DFT results

Task: estimate the r²SCAN result for a (510) slab of Co5 Mn1 Pt4 in C2/m.
Answer: work function 4.91 eV

Task: estimate the GGA-PBEsol result for a (11-20) slab of Ca2 Ge3 La3 in P63/mcm.
Answer: work function 2.51 eV

Task: estimate the r²SCAN result for a (010) slab of B1 O1 Ti3 in Cmcm.
Answer: work function 3.92 eV

Task: estimate the r²SCAN result for a (301) slab of Pd2 Si1 Y1 in Pnma.
Answer: work function 4.03 eV

Task: estimate the r²SCAN result for the (110) surface of WRe3Fe4P4 in Pmc21 (no spin).
Answer: work function 4.48 eV

Q: What does r²SCAN give for the (010) surface of NiGe2 in Pnnm (no spin)?
A: The work function is 4.48 eV.

Task: estimate the r²SCAN result for the (114) surface of HfTiGa4 in I-4m2.
Answer: work function 4.31 eV

Task: estimate the r2SCAN+rVV10 result for a (100) slab of rocksalt LaAs in Fm-3m.
Answer: work function 3.85 eV

Q: What does r2SCAN+rVV10 give for a (010) slab of B4 La1 Re1 in Pbam?
A: The work function is 3.31 eV.

Task: estimate the r²SCAN result for the (110) surface of ZrRuIr2 in P4/mmm.
Answer: work function 4.37 eV

Task: estimate the r²SCAN result for a (10-12) slab of niccolite (NiAs) (spin-paired calculation).
Answer: work function 5.05 eV

Q: What does r²SCAN give for a (130) slab of Ge6 Pt1 Sc2 in Cmmm?
A: The work function is 4.69 eV.

Task: estimate the r²SCAN result for a (111) slab of Ni1 Pb1 in P4/nmm (spin-paired calculation).
Answer: work function 3.83 eV

Q: What does r²SCAN give for a (110) slab of Al9 Cu2 Y3 in Immm?
A: The work function is 4.32 eV.

Task: estimate the r²SCAN result for the (111) surface of Zr2Ir6B in Fm-3m.
Answer: work function 5.22 eV

Q: What does r2SCAN+rVV10 give for a (0001) slab of C1 Th2 in R-3m?
A: The work function is 3.62 eV.

Task: estimate the r²SCAN result for a (11-20) slab of Al2 Cu1 Li6 in R-3m.
Answer: work function 3.02 eV

Q: What does r²SCAN give for a (101) slab of Ge1 Ir2 Sb1 in P21/m?
A: The work function is 5.04 eV.

Q: What does r²SCAN give for a (110) slab of Ca2 Ni1 Si3 in C2221 (spin-paired calculation)?
A: The work function is 3.79 eV.

Task: estimate the r²SCAN result for the (001) surface of RbSc21Se30 in C2/m.
Answer: work function 3.63 eV

Task: estimate the r²SCAN result for a (110) slab of Al1 Fe1 in P4/mmm.
Answer: work function 4.58 eV

Task: estimate the r²SCAN result for a (120) slab of beta′-YMg7.
Answer: work function 3.44 eV

Q: What does r2SCAN+rVV10 give for the (10-14) surface of La2GeS in R-3m?
A: The work function is 3.41 eV.

Task: estimate the r²SCAN result for a (011) slab of Mg2 Mo3 N8 Ta2 in Cmcm.
Answer: work function 3.94 eV

Task: estimate the r²SCAN result for a (01-11) slab of C2 Hf1 Ta2 in P-3m1.
Answer: work function 3.90 eV

Task: estimate the r²SCAN result for a (100) slab of Ac1 Ge2 Ru2 in P4/nmm.
Answer: work function 3.76 eV

Q: What does r²SCAN give for a (331) slab of Fe1 Ir2 Li1 in Fm-3m?
A: The work function is 4.14 eV.

Q: What does r²SCAN give for the (211) surface of TiRu3 in Pm-3m?
A: The work function is 4.35 eV.

Q: What does r²SCAN give for a (10-11) slab of Co3 Ge1 Nb2 in P63/mmc?
A: The work function is 3.98 eV.

Q: What does r²SCAN give for the (0001) surface of CdTi9S16 in P-3m1?
A: The work function is 4.89 eV.

Task: estimate the r²SCAN result for the (001) surface of TaW2Al in P4/nmm.
Answer: work function 3.22 eV

Q: What does r2SCAN+rVV10 give for a (111) slab of Bi1 La3 O1 in Pm-3m?
A: The work function is 3.23 eV.